Computed values

[PBE] GeSi2N4 (space group Imma, #74), Ge-site Al, 1 out of 4: computed maximum gap around the Fermi energy = 2.190 eV, computed energy gap between occupied and unoccupied states = 0.000 eV
[PW91] SnSi5C6 (space group P3m1, #156): computed maximum gap around the Fermi energy = 0.707 eV, computed energy gap between occupied and unoccupied states = 0.707 eV
[HSE06] GeSc2SeTe3 (space group Imm2, #44), neutral Te monovacancy (site 1 of 3), supercell of 35 atoms: computed maximum gap around the Fermi energy = 0.936 eV, computed energy gap between occupied and unoccupied states = 0.936 eV
[PBE0] LaYAl2O6 (space group R32): computed maximum gap around the Fermi energy = 6.986 eV, computed energy gap between occupied and unoccupied states = 6.986 eV
[GFN1-xTB (tight binding)] rhombohedral graphite (carbon), substitutional Si atom, 1 out of 32: computed maximum gap around the Fermi energy = 0.345 eV, computed energy gap between occupied and unoccupied states = 0.345 eV [expt.: undoped C (diamond, Fd-3m): band gap = 5.4 eV (298 K)]
[PBE] ordered Na0.5Li0.5NbO3 (space group R3, #146), O-site N (4-fold site), 1 out of 24: computed maximum gap around the Fermi energy = 1.599 eV, computed energy gap between occupied and unoccupied states = 0.406 eV
[HSE03] ScAl5N6 (space group R3), C substituting for N (site 4 of 4), 1 in 12: computed maximum gap around the Fermi energy = 3.321 eV, computed energy gap between occupied and unoccupied states = 0.617 eV, total magnetic moment per cell = 1 μ_B, highest spin moment of any atom = 0.281 μ_B
[PBE] ordered Ga0.8Al0.2P (space group Imm2, #44): computed maximum gap around the Fermi energy = 1.678 eV, computed energy gap between occupied and unoccupied states = 1.678 eV
[WC] NaCu3TiSe4 (space group P-43m, #215): computed maximum gap around the Fermi energy = 1.313 eV, computed energy gap between occupied and unoccupied states = 1.313 eV
[AM05] ordered GaSe0.5S0.5, two-dimensional structure: computed maximum gap around the Fermi energy = 1.855 eV, computed energy gap between occupied and unoccupied states = 1.855 eV
[RPBE] InGaP2 (space group R3m): computed maximum gap around the Fermi energy = 0.966 eV, computed energy gap between occupied and unoccupied states = 0.966 eV [expt.: Ga0.5In0.5P (alloy, F-43m): band gap = 1.9 eV (298 K, direct, random alloy (disordered Ga/In))]
[PW91] Pb4S2SeTe (space group P2/m): computed maximum gap around the Fermi energy = 0.312 eV, computed energy gap between occupied and unoccupied states = 0.312 eV
[PBE0] ordered In0.25Ga0.25Al0.5N (space group Cm, #8): computed maximum gap around the Fermi energy = 3.692 eV, computed energy gap between occupied and unoccupied states = 3.692 eV
[PBEsol] ZnSiN2 (zinc silicon nitride) (space group R3m, #160), neutral Zn-on-Si antisite, biaxially strained by -1.2% in the (0001) plane (ordered-cell indices), supercell of 28 atoms: computed maximum gap around the Fermi energy = 1.407 eV, computed energy gap between occupied and unoccupied states = 0.000 eV
[HSE06] ordered PbS0.75Se0.25 (space group R-3m, #166), neutral Se-on-S antisite (site 1 of 2), supercell of 32 atoms: computed maximum gap around the Fermi energy = 0.705 eV, computed energy gap between occupied and unoccupied states = 0.705 eV
[HSE06] diamond cubic Si (space group Fd-3m): computed maximum gap around the Fermi energy = 1.249 eV, computed energy gap between occupied and unoccupied states = 1.249 eV [expt.: band gap = 1.1 eV (bulk)]